crystal; system; theory; remark; specific resistance added to the clean boundary's [fΩ m²]; specific resistance [fΩ m²]; mean electron reflection probability [%]; Landauer conductance per area [×10¹⁵ S/m²]
S at the Σ9 (221)[1-10] symmetric tilt grain boundary in fcc Ir; substituting for Ir, 1.13 solute atoms per nm²; LAK + Landauer transport; "the same calculation in r2SCAN missed its lab check on pure metals' clean boundaries; may not be converged"; 0.052; 0.726; 58.3; 0.8025
Ti at the (11-24)[1-100] symmetric tilt grain boundary in hcp Ru; substituting for Ru, 1.55 solute atoms per nm²; r2SCAN + Landauer transport; "this method missed its lab check on pure metals' clean boundaries; may not be converged"; -0.019; 0.723; 56.1; 0.7752